DFT results

[r²SCAN+U] Y2MnSbO7 (space group Imma): formation enthalpy = -2.88 eV atom⁻¹
[PBEsol, quasi-harmonic to first order] La2CdAl3 (space group R-3m): average linear thermal expansion coefficient at 300 K (PBEsol) = 13.8 ppm/K, average α_L (PBEsol, 300–1000 K) = 14.6 ppm/K, Grüneisen γ (PBEsol, 300 K) = 1.57, isochoric thermal pressure coefficient at 300 K calculated with the PBEsol functional = 2.78 MPa/K, coefficient of linear thermal expansion parallel to the a axis at 300 K calculated with PBEsol = 12.0 ppm/K, α_b (300 K, PBEsol) = 12.0 ppm/K
[r²SCAN+rVV10] CsTl4ClF4 (space group P-1): formation enthalpy = -1.91 eV atom⁻¹
[HSE] NaSr2IO6 (space group P21/c): computed energy band gap = 4.84 eV
[r²SCAN+rVV10] BaCu6P2 (space group P4/mmm): crystal density = 6.80 g/cm^3, energy relative to the most stable decomposition products = 3 meV per atom, E_coh = 4.17 eV atom⁻¹, density of states at the Fermi level = 0.30 per eV per atom
[DD-r²SCANH with spin-orbit coupling] LiBa2NpO6 (space group Fm-3m): energy by which the lowest direct gap exceeds the band gap with the DD-r2SCANH functional = 0.00 eV
[r²SCAN] RbZnInP2 (space group C2/m): magnetization M = 0.00 Bohr magnetons per atom
[r²SCAN] Li3B4N5 (space group Cm): formation enthalpy = -1.01 eV atom⁻¹